Computed values

cubic NaHS (P2_13) | r2SCAN | mass density: 1.81 g/cc | energy above the lowest-energy combination of other phases: 22 meV atom⁻¹ | cohesive energy: 2.91 eV atom⁻¹ [measured: NaHS (rhombohedral, R-3m): density 1.79 g/cm³]
cubic Lu4Pt7As6 (Im-3m) | r2SCAN | mass density: 13.72 g/cc | cohesive energy: 5.22 eV atom⁻¹ | D(EF): 0.796 per eV per atom
LiAgC2 (P-6m2) | r2SCAN | mass density: 3.52 g/cc | energy above the lowest-energy combination of other phases: 428 meV atom⁻¹ | cohesive energy: 4.58 eV atom⁻¹
WMoC2 (P63/mmc) | PBE | mass density: 11.97 g/cc | energy above the lowest-energy combination of other phases: 103 meV atom⁻¹ | cohesive energy: 7.64 eV atom⁻¹ | D(EF): 0.31 per eV per atom
tetragonal ZrTaIr2 (P4/mmm) | PBE | mass density: 16.01 g/cc | cohesive energy: 7.92 eV atom⁻¹ | D(EF): 0.85 per eV per atom
Se2Br2 (P21/c) | r2SCAN+D4 | mass density: 4.05 g/cc | energy above the lowest-energy combination of other phases: 5 meV atom⁻¹
triclinic (S2OF2)(SeF4) (P1) | r2SCAN+D3 | mass density: 2.56 g/cc
monoclinic SrMgVN3 (P2_1/c) | r2SCAN | mass density: 3.97 g/cc | energy above the lowest-energy combination of other phases: 30 meV atom⁻¹ | cohesive energy: 4.98 eV atom⁻¹
orthorhombic Ho3Hg (Pmc2_1) | r2SCAN | mass density: 10.29 g/cc | D(EF): 0.86 per eV per atom
Mn2PtO6 (C2/m) | r2SCAN | mass density: 7.59 g/cc | energy above the lowest-energy combination of other phases: 16 meV atom⁻¹ | cohesive energy: 4.77 eV atom⁻¹ | D(EF): 0.03 per eV per atom
tetragonal RbMgCuC4 (I-4m2) | r2SCAN | mass density: 1.80 g/cc | energy above the lowest-energy combination of other phases: 668 meV atom⁻¹ | cohesive energy: 4.66 eV atom⁻¹
cubic Mg3NiO4 (Pm-3m) | PBE | mass density: 4.29 g/cc | energy above the lowest-energy combination of other phases: 30 meV atom⁻¹ | cohesive energy: 4.91 eV atom⁻¹
orthorhombic Li2HgSBr2 (Cmc2_1) | r2SCAN+rVV10 | mass density: 4.49 g/cc | energy above the lowest-energy combination of other phases: 32 meV atom⁻¹ | cohesive energy: 2.88 eV atom⁻¹
C1b MnCoSb | r2SCAN | mass density: 7.84 g/cc | cohesive energy: 3.64 eV atom⁻¹ | D(EF): 0.676 per eV per atom
K4SnSb2F14 (P-1) | r2SCAN | mass density: 3.82 g/cc | energy above the lowest-energy combination of other phases: -8 meV atom⁻¹ | cohesive energy: 4.00 eV atom⁻¹
tetragonal Ti6Ag2Zn (I4/mmm), no spin | r2SCAN | mass density: 6.26 g/cc | cohesive energy: 4.01 eV atom⁻¹ | D(EF): 0.55 per eV per atom